Q: What does HISS give for Li3TaNb2Co3Al3 in P1 (remark: doubtful: it includes the strain energy of another functional's geometry)?
A: The energy relative to the Imm2 ordering with 100% unlike pairs is 171.0 meV atom⁻¹.